In$_4$NP$_3$ in P3m1, (11$\bar{2}$0)-oriented surface, 10.0 Å film | HSE06 hybrid DFT | E$_{vac}$ − E$_{VBM}$ 5.56 eV
intermetallic Nb$_3$Rh$_7$ in P$\bar{1}$ | r²SCAN+D3(BJ)-ATM | density of states N(E) averaged over approximately E$_F$ ± 0.4 eV 0.641 states/eV per atom
intermetallic NbPd$_5$Zn in P4/mmm, Al at the Zn position (Al$_\text{Zn}$), 1 in 4 | r2SCAN meta-GGA | density of states N(E) averaged over approximately E$_F$ ± 0.4 eV 0.201 states/eV per atom
intermetallic Ru$_5$NiAl$_6$ in P4/mmm | DFT-LDA | density of states N(E) averaged over approximately E$_F$ ± 0.4 eV 0.646 states/eV per atom
Ba$_2$BiInSe$_5$ (barium bismuth indium selenide) in Cmc2$_1$, Ti at the Bi position (Ti$_\text{Bi}$), 25% Ti | r2SCAN meta-GGA | net spin magnetization integrated over the cell 1 Bohr magnetons | highest spin magnetic moment among all atomic sites 0.864 Bohr magnetons
TlAg$_2$AsS$_4$ in I222, (0 1 0)-oriented surface, 13.6 Å film | SCAN+rVV10 (remark: doubtful: the cells may differ in a second way, such as a distortion that only some of them made, so their differences needn't come from the stated change) | electron affinity (EA) 4.26 eV
Ga2Al3PSb2As2 in C2 | HSE06 hybrid DFT | density 4.343 g/cc | mean nearest-neighbor separation 2.482 Å | lattice constant a 5.825 Å | b 29.06 Å | c 5.826 Å | β (conventional cell) 90.02 degrees
Co2Pt, (110) film, about 7 Å thick ({100} on the underlying cubic axes), with Fe for the outermost Co | HSE06 hybrid DFT (remark: doubtful: the cells may be in different spin or electronic states, so their differences needn't come from the stated change) | density of states N(E) averaged over approximately E$_F$ ± 0.2 eV 0.332 states/eV per atom | spin polarisation in the vicinity of the Fermi level -39.60 % | highest spin magnetic moment among all atomic sites 3.419 Bohr magnetons
CoCu in R-3m, Au substituting for Cu (next to 3 Co and 9 Cu), 25% Au | DFT (PBEsol) | density of states N(E) averaged over approximately E$_F$ ± 0.4 eV 0.738 states/eV per atom | spin polarisation in the vicinity of the Fermi level -55.48 % | net spin magnetization integrated over the cell 6.556 Bohr magnetons | highest spin magnetic moment among all atomic sites 1.732 Bohr magnetons
Nb4SnAuC2 in C2/m | r²SCAN+D3(BJ)+SOC | density of states N(E) averaged over approximately E$_F$ ± 0.4 eV 0.382 states/eV per atom
La4Rh3 in I-43d, neutral Rh interstitial, 28-atom cell | r2SCAN meta-GGA | largest displacement of a host atom 1.254 Å
intermetallic Ca$_4$ZrPd$_5$, (110)-cut slab, about 10 Å thick ({110} on the underlying cubic axes), with Cd for the outermost Ca | DFT (PBEsol) | mean nearest-neighbor separation 2.737 Å | separation of the outermost nuclei along the surface normal 7.071 Å | nearest-neighbor distance between a substituted site and the rest of the film 2.767 Å
NbNiAs (niobium nickel arsenide) in Pnma, (1 0 0)-oriented surface, 6.2 Å film | PET-OMat-S (machine-learned potential) | surface energy γ 2.00 J/m2
SnGe11 in P31m | PBE0-1/3 | calculated width of the largest electronic gap close to E$_F$ 1.513 eV | calculated energy gap between occupied and unoccupied states 1.513 eV
B-vanadium pentoxide in C2/c, Pt at the vanadium position (Pt$_\text{V}$), 1 in 8 | DFT-LDA | net spin magnetization integrated over the cell 0.999 Bohr magnetons | highest spin magnetic moment among all atomic sites 0.381 Bohr magnetons
intermetallic ScHfRhCo in F$\bar{4}$3m, (1 1 0)-oriented surface, 6.7 Å film | PBEsol+DMFT | calculated band-gap energy 0.00 eV
gallium(III) selenide (Ga$_2$Se$_3$) in C2/m, 2D sheet, 1 layer | r²SCAN+D3(BJ) | cleavage energy E$_{cl}$ 0.26 J/m2
intermetallic Y$_5$Cu$_4$Al in P4/mmm | MACE-MPA-0 (machine-learned potential) | enthalpy of formation -0.28 eV per atom
SnMgC$_2$O$_6$ in R$\bar{3}$, Al at the C position (Al$_\text{C}$), 1 in 14 | HSE06 hybrid DFT | calculated width of the largest electronic gap close to E$_F$ 4.017 eV | calculated energy gap between occupied and unoccupied states 0.000 eV | net spin magnetization integrated over the cell 1 Bohr magnetons | highest spin magnetic moment among all atomic sites 0.069 Bohr magnetons
Cd7HgSe7Te in P3m1 | r2SCAN meta-GGA | enthalpy of formation -0.67 eV per atom
HfCoNiIn in F-43m, (110) surface, 4.4 Å film | DFT (PBEsol) | density of states N(E) averaged over approximately E$_F$ ± 0.2 eV 0.870 states/eV per atom | highest spin magnetic moment among all atomic sites 0.000 Bohr magnetons
Mn$_2$Sr$_2$OSe$_2$F$_2$ in I4/mmm, P at the Se position (P$_\text{Se}$), 1 in 8 | HSE06 hybrid DFT (remark: doubtful) | net spin magnetization integrated over the cell 0.000 Bohr magnetons | highest spin magnetic moment among all atomic sites 4.431 Bohr magnetons
Sc$_7$InN$_8$ (scandium indium nitride) in P4/mmm, Y at the Sc position (Y$_\text{Sc}$) (site 1 of 4), 3.57% Y | r²SCAN+SOC | calculated width of the largest electronic gap close to E$_F$ 0.457 eV | calculated energy gap between occupied and unoccupied states 0.457 eV
intermetallic Sc$_2$RuIn in P4/mmm | AM05 | density of states N(E) averaged over approximately E$_F$ ± 0.2 eV 0.347 states/eV per atom
antifluorite magnesium germanide, Re at the Mg position (Re$_\text{Mg}$), 1 in 16 | GAM (remark: doubtful: the moment doesn't fit the electron count, so bands are partly filled on this k-mesh) | net spin magnetization integrated over the cell 1.445 Bohr magnetons | highest spin magnetic moment among all atomic sites 0.663 Bohr magnetons
Cr$_2$Se$_2$ClI in Pmm2, 2D sheet, 2 layers | rVV10 | cleavage energy E$_{cl}$ 0.35 J/m2
Nb2PdAl3 in P63/mmc, (10-10) surface, 9.0 Å film | DFT (PBEsol) | calculated band-gap energy 0.00 eV
Y3Ru2Ni in P4/mmm, (110) surface, 9.5 Å film | PET-OMat-S (machine-learned potential) | surface energy γ 1.35 J/m2
intermetallic NbMo$_5$Pt$_2$ in P$\bar{4}$m2, neutral Nb vacancy defect (Vac$_\text{Nb}$), 32-atom cell | OFR2 | density of states N(E) averaged over approximately E$_F$ ± 0.4 eV 1.014 states/eV per atom
PtCo$_3$W$_2$Ti$_2$Si$_8$ in C2/m | r2SCAN meta-GGA | density of states N(E) averaged over approximately E$_F$ ± 0.4 eV 0.527 states/eV per atom
potassium hexafluoropalladate(IV) (K$_2$PdF$_6$) in P$\bar{3}$m1, neutral F vacancy defect (Vac$_\text{F}$), 27-atom cell | r2SCAN meta-GGA | average displacement of first-nearest-neighbor atoms away from the defect site -0.058 Å | largest displacement of a host atom 0.298 Å
V$_3$C (vanadium carbide) in Pmmn, (1 0 0)-oriented surface, 10.4 Å film | DFT (PBEsol) | surface energy γ 2.94 J/m2